| formula | space group | system | theory | remark | result |
|---|---|---|---|---|---|
| orthorhombic Be$_{3}$ZnO$_{4}$ | Amm2 | point defect Be$_{Zn}^{0}$, supercell of 32 atoms | HSE06@PBE | - | computed largest energy gap near the Fermi level 5.833 eV; computed energy gap between occupied and unoccupied states 5.833 eV |
| rhombohedral Ti$_{3}$O$_{2}$ | R$\bar{3}$c | (10$\bar{1}$1) slab, 4.2 Å thick | GGA-PBEsol | - | electronic density of states near the Fermi level (within about 0.2 eV) 0.740 states/eV per atom |
| VW | Cmmm | (010) surface, 11.0 Å film | GGA-PBE | doubtful: it includes the strain energy of another functional's geometry | surface energy γ 2.9 J/m2 |
| L10 FePd | P4/mmm | point defect Pd$_{Fe}^{0}$, biaxially strained by +1.2% in the (001) plane, cell of 32 atoms | GGA-PBE | - | electronic density of states near the Fermi level (within about 0.4 eV) 0.847 states/eV per atom; spin polarisation of the electronic states near the Fermi level -63.71 %; net spin magnetization integrated over the cell 50.92 μB; max. atomic spin moment m$_{s}$ 3.056 μB |
| RbMgBO3 | P63/mmc | Zn substituting for B, 1 in 6 | GGA-PBEsol | - | substitution energy E$_{sub}$ 5.0 eV |
| MnCoGe2 | C2/m | (100) surface, 5.5 Å film | DFT-LDA | - | electronic density of states near the Fermi level (within about 0.2 eV) 0.773 states/eV per atom; spin polarisation of the electronic states near the Fermi level -32.87 %; max. atomic spin moment m$_{s}$ 2.917 μB |
| hexagonal WO3 | P6/mmm | neutral O vacancy (site 2 of 2), 24-atom cell, W-rich | GGA-PBE | - | defect formation enthalpy ΔH$_{f}$ 1.0 eV |
| tetragonal NbV$_{4}$Si$_{3}$ | I4/mcm | - | PET-MAD-S 1.6 (machine-learned potential) | - | mean atomic volume 14 Å3/atom |